First-principles data

LiB13C2 (space group Imma, orthorhombic), p-type conduction by HSE06 + spin-orbit coupling → 600 K Seebeck coefficient when doped to 1e+18 carriers per cubic centimeter 631 uV/K, 600 K Seebeck coefficient when doped to 1e+19 carriers per cubic centimeter 434 uV/K, 600 K Seebeck coefficient when doped to 1e+20 carriers per cubic centimeter 245 uV/K, 600 K Seebeck coefficient when doped to 1e+21 carriers per cubic centimeter 131 uV/K
Pb2VO2F5 (space group P-1, triclinic), free carriers (electrons) by HSE06 + spin-orbit coupling → 600 K Seebeck coefficient when doped to 1e+18 carriers per cubic centimeter -745 uV/K, 600 K Seebeck coefficient when doped to 1e+19 carriers per cubic centimeter -547 uV/K, 600 K Seebeck coefficient when doped to 1e+20 carriers per cubic centimeter -348 uV/K, 600 K Seebeck coefficient when doped to 1e+21 carriers per cubic centimeter -151 uV/K
SrBeF4 (space group P21/c), holes by HSE06 + spin-orbit coupling (remark: The holes are so heavy that they may hop rather than move in bands, which the calculation assumes) → 600 K Seebeck coefficient when doped to 1e+18 carriers per cubic centimeter 855 uV/K, 600 K Seebeck coefficient when doped to 1e+19 carriers per cubic centimeter 657 uV/K, 600 K Seebeck coefficient when doped to 1e+20 carriers per cubic centimeter 459 uV/K, 600 K Seebeck coefficient when doped to 1e+21 carriers per cubic centimeter 261 uV/K
tetragonal Na3PS4 (space group P-42_1c, tetragonal), free carriers (electrons) by HSE06 + spin-orbit coupling → 600 K Seebeck coefficient when doped to 1e+18 carriers per cubic centimeter -516 uV/K, 600 K Seebeck coefficient when doped to 1e+19 carriers per cubic centimeter -320 uV/K, 600 K Seebeck coefficient when doped to 1e+20 carriers per cubic centimeter -141 uV/K, 600 K Seebeck coefficient when doped to 1e+21 carriers per cubic centimeter -44 uV/K
Ru2SbAs3 (space group Pm, monoclinic), free carriers (electrons) by r2SCAN + spin-orbit coupling (remark: The undoped crystal's own electrons and holes change the coefficient by 10 μV/K or more up to 10¹⁸ per cm³ at 300 K, up to 10¹⁹ at 600 K and up to 10²⁰ at 900 K, and the second set's often at heavier doping and lower temperature too. Those values, of which some even have their sign reversed, hang on the gap, and on giving electrons and holes the same relaxation time. r2SCAN usually makes a gap too narrow. HSE06 gives these bands a gap of 0.64 eV) → 600 K Seebeck coefficient when doped to 1e+18 carriers per cubic centimeter 41 uV/K, 600 K Seebeck coefficient when doped to 1e+19 carriers per cubic centimeter -204 uV/K, 600 K Seebeck coefficient when doped to 1e+20 carriers per cubic centimeter -251 uV/K, 600 K Seebeck coefficient when doped to 1e+21 carriers per cubic centimeter -107 uV/K
half-Heusler TiPdSn, free carriers (electrons) by r2SCAN + spin-orbit coupling (remark: The undoped crystal's own electrons and holes change the coefficient by 10 μV/K or more up to 10¹⁹ per cm³ at 600 K and up to 10²⁰ at 900 K, and the second set's often at heavier doping and lower temperature too. Those values hang on the gap, and on giving electrons and holes the same relaxation time. HSE06 gives these bands a gap of 0.71 eV) → 600 K Seebeck coefficient when doped to 1e+18 carriers per cubic centimeter -200 uV/K, 600 K Seebeck coefficient when doped to 1e+19 carriers per cubic centimeter -458 uV/K, 600 K Seebeck coefficient when doped to 1e+20 carriers per cubic centimeter -300 uV/K, 600 K Seebeck coefficient when doped to 1e+21 carriers per cubic centimeter -131 uV/K
HgZn3Se4 (space group Pmn2_1, orthorhombic), free carriers (electrons) by r2SCAN + spin-orbit coupling → 600 K Seebeck coefficient when doped to 1e+18 carriers per cubic centimeter -298 uV/K, 600 K Seebeck coefficient when doped to 1e+19 carriers per cubic centimeter -128 uV/K
C18H24CdN10O6 (space group P-1, triclinic), free carriers (electrons) by r2SCAN + spin-orbit coupling (remark: The electrons are so heavy that they may hop rather than move in bands, which the calculation assumes) → 600 K Seebeck coefficient when doped to 1e+18 carriers per cubic centimeter -767 uV/K, 600 K Seebeck coefficient when doped to 1e+19 carriers per cubic centimeter -568 uV/K, 600 K Seebeck coefficient when doped to 1e+20 carriers per cubic centimeter -369 uV/K, 600 K Seebeck coefficient when doped to 1e+21 carriers per cubic centimeter -162 uV/K
W3MoS8 (space group P-6m2), holes by HSE06 + spin-orbit coupling → 600 K Seebeck coefficient when doped to 1e+18 carriers per cubic centimeter 523 uV/K, 600 K Seebeck coefficient when doped to 1e+19 carriers per cubic centimeter 326 uV/K, 600 K Seebeck coefficient when doped to 1e+20 carriers per cubic centimeter 149 uV/K, 600 K Seebeck coefficient when doped to 1e+21 carriers per cubic centimeter 66 uV/K
Li3SbO4 (space group P2/c), holes by HSE06 + spin-orbit coupling → 600 K Seebeck coefficient when doped to 1e+18 carriers per cubic centimeter 818 uV/K, 600 K Seebeck coefficient when doped to 1e+19 carriers per cubic centimeter 619 uV/K, 600 K Seebeck coefficient when doped to 1e+20 carriers per cubic centimeter 422 uV/K, 600 K Seebeck coefficient when doped to 1e+21 carriers per cubic centimeter 232 uV/K
Ta3Sb(PO4)6 (space group R3, rhombohedral), p-type conduction by r2SCAN + spin-orbit coupling (remark: The holes are so heavy that they may hop rather than move in bands, which the calculation assumes) → 600 K Seebeck coefficient when doped to 1e+18 carriers per cubic centimeter 722 uV/K, 600 K Seebeck coefficient when doped to 1e+19 carriers per cubic centimeter 523 uV/K, 600 K Seebeck coefficient when doped to 1e+20 carriers per cubic centimeter 323 uV/K, 600 K Seebeck coefficient when doped to 1e+21 carriers per cubic centimeter 104 uV/K
SnNb3S6 (space group P6_3/mcm, hexagonal), p-type conduction by r2SCAN + spin-orbit coupling (remark: The undoped crystal's own electrons and holes change the coefficient by 10 μV/K or more up to 10²¹ per cm³ at 300 K, up to 10²¹ at 600 K and up to 10²¹ at 900 K, and the second set's often at heavier doping and lower temperature too. Those values hang on the overlap, and on giving electrons and holes the same relaxation time. r2SCAN can close a real gap. HSE06 gives these bands no gap) → 600 K Seebeck coefficient when doped to 1e+18 carriers per cubic centimeter 28 uV/K, 600 K Seebeck coefficient when doped to 1e+19 carriers per cubic centimeter 28 uV/K, 600 K Seebeck coefficient when doped to 1e+20 carriers per cubic centimeter 27 uV/K, 600 K Seebeck coefficient when doped to 1e+21 carriers per cubic centimeter 23 uV/K